Within DFT-PBEsol, Ti2AlC (space group P6_3/mmc, hexagonal) (MAX phase) is found to have a lattice constant a of 3.038 angstrom and a cell length c of 13.639 angstrom.
Ba/Ta co-substituted Pca2₁ Hf0.5Zr0.5O2 (Ba on 3.12% of cation sites, Ta on 6.25% of cation sites) (unstressed, disorder represented by a single Zr15Hf14Ta2BaO64 quasirandom cell) was studied in DFT (LDA) (remark: not checked against measurements), where its a equals 5.214 angstrom, its unit-cell dimension along the b axis equals 5.014 angstrom and its cell length c equals 5.032 angstrom.
a rutile TiO2 supercell (8 formula units) containing 1 oxygen vacancy and 2 Al substituting for Ti ((110) layer lattice-matched by strain to MoO2, lowest in energy of the arrangements tried, space group P1, parent rutile cell axes with a ≤ b) was studied in DFT-PBEsol (remark: not checked against measurements; the film keeps a shear from its dopants' order), where its lattice constant a equals 4.721 angstrom, its length of lattice vector b equals 4.730 angstrom and its unit-cell dimension c equals 2.774 angstrom.
Within DFT (LDA), a B1-MgO/B1-ZnO (111) superlattice (cation planes per layer: 2/1, stress: 0, space group: P-3m1, axes: pseudocubic, a ≤ b ≤ c) (remark: not checked against measurements) is found to have a lattice constant a of 4.180 angstrom, a length of lattice vector b of 4.180 angstrom, a unit-cell dimension c of 4.180 angstrom, a volume per formula unit of 18.26 Å^3 and a max. cell-angle deviation from 90° of 0.2 °.